DFT results

Q: What does DFT-r2SCAN give for CaPd<sub>3</sub>Au<sub>2</sub> (space group P6/mmm)?
A: The bulk elastic modulus is 121 GPa.

Q: What does DFT-r2SCAN give for Ag<sub>3</sub>PSe<sub>4</sub> (space group Pmn2<sub>1</sub>)?
A: The bulk elastic modulus is 42 GPa.

Q: What does r2SCAN+rVV10 give for Sr2SnS4 (space group Cmmm)?
A: The bulk elastic modulus is 44 GPa.

Task: estimate the DFT-r2SCAN result for Zr<sub>2</sub>MoAg (space group P4/mmm).
Answer: bulk elastic modulus 125 GPa

Task: estimate the DFT-r2SCAN result for La<sub>2</sub>Cu<sub>3</sub>AgGa<sub>4</sub> (space group P-4m2).
Answer: bulk elastic modulus 91 GPa

Task: estimate the r2SCAN+rVV10 result for Ba<sub>2</sub>ZnInN (space group P2<sub>1</sub>/m).
Answer: bulk elastic modulus 35 GPa

Task: estimate the r2SCAN+rVV10 result for Ti3Se2 (space group I4/mmm).
Answer: bulk elastic modulus 62 GPa

Q: What does DFT-r2SCAN give for La<sub>2</sub>Au<sub>3</sub>ZnAl<sub>4</sub> (space group P-4m2)?
A: The bulk elastic modulus is 98 GPa.